Calculated properties

HSE12s predicts that a neutral platinum-on-nickel antisite defect (PtNi) in CoPtNiSi3 [R3m, #160] (24 atoms per supercell) has a density of states N(E) averaged over approximately E_F ± 0.4 eV of 0.358 states/eV per atom.